HSE06 gives Cu on Ti's site in rutile TiO2 in P42/mnm (net spin 2 μB at charge -1 and 1 μB at charge -2) (remark: depends on the cell's size; the host also self-traps holes; such barriers missed their lab check, and real ones can be far lower) an E_b,p (classical, CC diagram, q = -2 before capture) of 0.00 eV and an E_b (Marcus), hole capture, q = -2 of 0.00 eV.

HSE06 predicts that Si on Hf's site next to W on Hf's site in monoclinic HfO2 in P21/c (net spin 1 μB at charge +3 and 0 μB at charge +2) (remark: the same atoms are lower as another defect; the host also self-traps holes; such barriers missed their lab check, and real ones can be far lower) has an E_b,p (classical, CC diagram, q = +2 before capture) of 0.22 eV.